Computed values

Mn2NiIr (space group I-4m2) was studied in r²SCAN, where its permittivity at 633 nm (ε1) equals -3.6 and its permittivity at 633 nm (ε2) equals 36.